| Crystal | Space group | Case | Theory | Remark | Result |
|---|---|---|---|---|---|
| Na2SrCl4 | Pbam | - | r2SCAN+rVV10 | - | density 2.51 g/cm³; cohesive energy 3.77 eV/atom |
| solid solution of 20 mol% CuGaS2 in CuGaSe2, Zn-doped at a level of 10^20.7 cm⁻³, after growth at 950 °C with anion share 1 and Cu share 1 | - | - | VASP (PBEsol with hybrid band edges) | in holes, at the solubility limit | log10 of the doping limit per cm³ 18.16 |
| Rb2ScInO4 | C2/m | - | r²SCAN | - | density 5.42 g/cm³; energy above competing phases 22 meV/atom; cohesive energy 4.72 eV/atom |
| (111) face of diamond with OH groups on one third of the sites and hydrogen on the rest | - | - | Our DFT code (r2SCAN) | - | ionisation potential 3.95 eV; electron affinity -0.428 eV |
| CaTbAl6 | P-6m2 | - | r²SCAN | 4f moments left out | magnetic moment 0.00 μB per atom |
| SnSe:K ([K] = 10^19.4 cm⁻³, growth temperature 400 °C, anion share 1) | - | - | VASP (PBEsol with hybrid band edges) | - | log10 of the holes per cm³ 19.40; log10 of the compensating charge per cm³ 14.43; supersaturation 0.123 eV |
| PbAc2I2 | R-3m | - | vdW-DF3-opt2 | - | calculated least direct gap 0.43 eV |
| Cs2CuI3 | Cmcm | - | r2SCAN+rVV10 | - | formation energy -1.24 eV per atom |
| Tl recoil in InAs under −2% strain | - | - | GGA-PBEsol | - | pair's relaxation volume -19.1 Å³ |
| Cu2GeI4(001) surface | C2/m | - | optB86b-vdW | - | ionization energy 5.30 eV |
| face-centered cubic Sr(110) surface | - | terminated at a different atomic plane | r²SCAN | - | surface energy 0.45 J/m² |
| Li2Sr3Rh7 | R-3m | (01-18) surface | r²SCAN | - | surface energy 1.17 J/m² |